HSE06 run on silicon, interstitial Fe atom (Feᵢ), charge +1, spin 3/2, about C3v symmetry, nucleus: Si with 4 Si at 2.35 to 2.36 Å, 4.53 Å from the atom with the most spin, mean of 3 alike (remark: the isotropic part lacks core polarization) finished: principal ²⁹Si hyperfine value (smallest in size) = -1.89 MHz, principal ²⁹Si hyperfine value (middle in size) = -1.98 MHz, principal ²⁹Si hyperfine value (largest in size) = -2.87 MHz